MACE-MPA-0 (machine-learned potential) run on FeTa2Zn (space group P4/mmm) finished: wavenumber of the lowest-lying optical phonon at the Brillouin zone centre (negative if imaginary) = 64.77 cm^-1
PET-OMat-S (machine-learned potential) run on AsIn4P2Sb (space group P3m1) finished: elastic constant C44 = 14.96 GPa, ν_VRH = 0.319, empirically predicted hardness HV = 2.915 GPa, aggregate compressional wave velocity VP = 3.805 km/s, transverse sound velocity vt of the polycrystalline aggregate = 1.960 km/s, ΘD (elastic) = 211.1 K
DFT-LDA run on In2MgO6Sn (space group P-3m1), in the unit cell of MgGa2SnO6 finished: calculated direct gap Eg,dir = 0.724 eV
r2SCAN meta-GGA run on Os2SSb2Te (space group P-1), [010] axis strained uniaxially by -2.4% finished: me* = 0.52 m0